Computed values

W2S3Se (space group Pm)
functional: rev-vdW-DF2
volume: 18.7 Å³ per atom

ordered Ge0.25Sn0.375Si0.375 (space group R3m, no. 160)
functional: PET-OMAD-S (machine-learned potential)
remark: doubtful: the cell and its end members may not have kept one structure
energy of mixing from GeSi3 and GeSn3 in the R3m structure: 90.42 meV/atom

GeBi2Te4 (space group R-3m, no. 166), free-standing 2D crystal, 2 layers
functional: r2SCAN meta-GGA
electron affinity: 4.14 eV

TiSi6C7 (space group R3m, no. 160), Al_{Si} (site 6 of 6), 5.56% Al
functional: DFT (PBEsol)
remark: doubtful
net spin moment of the cell: 0.339 μB
largest spin moment on one atom: 0.030 μB